Compound  Method  Minimum Os–Os separation [Å]
symmetric tilt grain boundary in hcp Os with tilt axis [12̄10] and grain boundary plane (101̄1)  r2SCAN  2.56